First-principles data

crystal & space group & functional & remark & formation energy [eV/atom] \\
\hline
Li$_4$Cs$_2$AsSb & #25 & PBEsol+D3(BJ)+SOC & - & -0.6 \\
MgSn$_3$SSe$_3$ & #160 & PET-OMat-S (machine-learned potential) & - & -0.6 \\
P$_2$O$_2$S & #164 & LAK & - & -0.5 \\
Ta2PdSi2 & Immm & MS1 & - & -0.5 \\
Ge$_2$SO$_3$ & #8 & HSE & doubtful: it includes the strain energy of another functional's geometry & -1.1 \\
Sr3CaGa2 & P4/mmm & HSE & - & -0.2 \\
ZnHgCdSe$_3$ & #8 & r²SCAN & - & -0.6 \\
AlScIn$_2$As$_4$ & #160 & GGA-PBEsol & - & -0.4 \\
Ca$_2$SrBaS$_8$ & #3 & optB88-vdW & - & -1.6 \\
BiHf$_2$Zn$_2$Sb & #74 & r2SCAN+D3(BJ) & - & -0.3 \\
beta-Y2Si2O7 & C2/m & optB88-vdW & - & -3.5 \\
Ca2Al3 & Fdd2 & vdW-DF3-opt2 & - & -0.3 \\
Sb$_2$BiPTe$_2$Se$_4$ & #8 & r2SCAN+rVV10 & doubtful: it includes the strain energy of another functional's geometry & -0.2 \\
Hf$_2$CS & #166 & r²SCAN & - & -1.4 \\
CuLa$_2$CaSr & #123 & optB86b-vdW & doubtful: it includes the strain energy of another functional's geometry & 0.1 \\
ZnAgSrGe$_2$ & #119 & r2SCAN+SOC & doubtful: it includes the strain energy of another functional's geometry & -0.4 \\